DFT results

When Al2YSi2 [P-3m1] is calculated with optB88-vdW (remark: without LO-TO splitting), the highest Γ-point phonon frequency is 369 cm-1.
When GaBNP [P3m1] is calculated with MACE-MPA-0 (machine-learned potential) (remark: without LO-TO splitting), the highest Γ-point phonon frequency is 594 cm-1.